Calculated properties

## RbK2Cu3P2 (R-3m)
PET-MAD-S 1.6 (machine-learned potential) results
remark: without LO-TO splitting
highest-frequency Γ mode without LO–TO splitting: 357 cm-1

## CrNi4 (I4/m)
MEAM (force field) results
remark: without LO-TO splitting
highest-frequency Γ mode without LO–TO splitting: 292 cm-1

## Pt16BiP (C2/m)
GGA-PBEsol results
remark: without LO-TO splitting
highest-frequency Γ mode without LO–TO splitting: 298 cm-1

## TiWS3Se (R3m)
GFN1-xTB (tight binding) results
remark: doubtful: it relaxed to a cell whose proportions differ from the given one's by over 8%; without LO-TO splitting
highest-frequency Γ mode without LO–TO splitting: 407 cm-1